Computed values

[r²SCAN] N dangling-bond site backed by two Si with H added, close to the Si3N4/polar-Al0.25Ga0.75N interfaces, 2.6 Å into the amorphous Si3N4 from interface 2, the N face, (000-1), of Al0.25Ga0.75N against Si3N4 (remark: one site in one model; shallow levels aren't counted; a lower structure may be missing; a form with H as a separate proton is probably lower): stable charge state across the Al0.25Ga0.75N band gap = 0.00 e